Computed values

Calculations on Ti5SnIn2O2 (space group I4/mmm) with HSE06 yield a formation energy of -0.97 eV/atom.
With LDA+SOC, we obtain for TaNb2Mo3 (space group P4/mmm) (remark: doubtful: it includes the strain energy of another functional's geometry) a formation energy of -0.13 eV/atom.
Calculations on RbKBr2 (space group No. 225) with LDA yield a formation energy of -1.98 eV/atom.
With LDA, we obtain for Sc2ZrN3 (space group No. 71) a formation energy of -2.42 eV/atom.
With LDA, we obtain for In7As2Sb5 (space group No. 160) (remark: doubtful: it includes the strain energy of another functional's geometry) a formation energy of -0.11 eV/atom.
With N12, we obtain for TaNi2Si2 (space group I4/mmm) a formation energy of -0.72 eV/atom.
Calculations on Sb4Te4Se3S (space group No. 1) with PET-OMAD-S+D3(BJ) (machine-learned potential) yield a formation energy of -0.15 eV/atom.
Calculations on ZrVW2N2 (space group No. 38) with optPBE-vdW yield a formation energy of -0.58 eV/atom.